Simulation summary

YGaO$_3$ (No. 221)
functional: LDA (VWN)
electron band mass: 0.48 m_e

MgHg$_2$ZnTe$_4$ (No. 115), +1% uniaxial deformation along [001], cell otherwise fixed
functional: PBEsol
remark: doubtful: the gap is so narrow that the bands may be inverted
electron band mass: 0.03 m_e

Pb$_3$MgS$_4$ (No. 123), (001) biaxial strain, ε = +3%
functional: SCAN
electron band mass: 0.18 m_e

RbIn$_2$TlSe$_4$ (No. 187)
functional: r²SCAN
electron band mass: 0.31 m_e

ordered Sn$_{0.1}$Ge$_{0.3}$Si$_{0.6}$ (No. 160)
functional: r²SCAN
remark: doubtful: the gap is so narrow that the bands may be inverted
electron band mass: 0.28 m_e

He (No. 229)
functional: HSE06+D3
remark: doubtful: two programs disagree under rVV10
electron band mass: 1.29 m_e

ordered Al$_{0.5}$Ga$_{0.5}$Te (No. 8), (001) biaxial strain, ε = -1.5%
functional: rVV10
remark: doubtful
electron band mass: 0.25 m_e

NiAs-type MgTe, +0.5% uniaxial deformation along [1$\bar{1}$00]
functional: r²SCAN
electron band mass: 0.29 m_e